[r2SCAN+D3(BJ)] Ge4S2Se5Te (space group P3m1, no. 156): electronic density of states near the Fermi level (within about 0.4 eV) = 0.260 states/eV per atom
[DFT-HSE06] Ta2Nb3VC6 (space group P3m1, no. 156): electronic density of states near the Fermi level (within about 0.4 eV) = 0.304 states/eV per atom